DFT results

Calculations on the reaction MoCp2Cl2* + Al(CH3)3* → MoCp2Cl* + Al(CH3)3Cl* on Mo(110) with harmonic transition-state theory on r2SCAN+rVV10//rev-vdW-DF2 (remark: the same calculation in rev-vdW-DF2 missed its lab check on barriers; the barrier may be far too high, as the path may not begin at the reactant's lowest pose; DFT didn't follow the whole path) yield a log10 k_fwd (s⁻¹ per site, unit coverages) at 200 °C of 2.1, a log10 k_fwd (s⁻¹ per site, unit coverages) at 300 °C of 3.9 and a log10 k_fwd (s⁻¹ per site, unit coverages) at 400 °C of 5.2. With harmonic transition-state theory on RPBE//rev-vdW-DF2, we obtain for the H-transfer step from adsorbed CHCHCCH to the Ir(211) surface, CHCHCCH* → CHCCHC* + H* a log10 k_fwd (s⁻¹) at 200 °C of 8.0, a log10 k_fwd (s⁻¹) at 300 °C of 8.9, a log10 k_fwd (s⁻¹) at 400 °C of 9.6 and a common logarithm of the rate constant of the back reaction in s⁻¹ per site, at 300 °C and unit coverages of 6.8.